tetragonal ordered Zr$_{0.5}$Ti$_{0.5}$O$_{2}$(110) surface (space group I4$_{1}$md), slab thickness = 9.4 Å / r2SCAN meta-GGA / ionization potential (IP) 7.73 eV
AgBSe2 (space group P-1), sheet, 1 layer / r²SCAN+D3(BJ) / ionization potential (IP) 5.82 eV
cubic nickel bismuth selenide NiBiSe(001) surface (space group P2$_{1}$3), slab thickness = 6.1 Å / HISS / ionization potential (IP) 5.04 eV
monoclinic magnesium silver indium selenide Mg$_{2}$AgInSe$_{4}$(010) surface (space group Cm), slab thickness = 10.6 Å / BLYP / ionization potential (IP) 4.97 eV
rhombohedral sodium lanthanum chloride Na$_{3}$LaCl$_{6}$(11-20) surface (space group R-3), slab thickness = 14.0 Å / PBEsol+D3(BJ) / ionization potential (IP) 6.58 eV
ordered MoS$_{0.5}$Te$_{1.5}$, substitutional Se impurity at the Te site (Se$_{\mathrm{Te}}$) (site 2 of 3) in a sheet, 1 out of 18 / HSE12 (remark: doubtful) / ionization potential (IP) 5.75 eV
hexagonal NaBC(11-20) surface (space group P6$_{3}$/mmc), slab thickness = 7.0 Å / optB88-vdW / ionization potential (IP) 2.87 eV
monoclinic B$_{4}$P$_{2}$AsSb(010) surface (space group Cm), slab thickness = 8.4 Å / HSE06 hybrid DFT / ionization potential (IP) 5.73 eV